compound & symmetry & case & functional & result \\
\hline
FeB-type TiSi & Pnma & +1.6% biaxial strain in the (100) plane, other dimensions held & HSE & DOS near E$_F$ (about ±0.2 eV) 0.190 states/eV per atom; E(ε) − E(0) 8.920 meV atom⁻¹; direction-averaged in-plane stress σ$_{ip}$ (positive for tension) 5.917 GPa \\
Rh2 Ru1 & Immm & - & GGA-PBEsol & lowest zone-center optical phonon frequency (negative if imaginary) 159.8 cm⁻¹; electron-phonon coupling strength λ 0.394; conduction-electron mean free path at 300 K 8.050 nm \\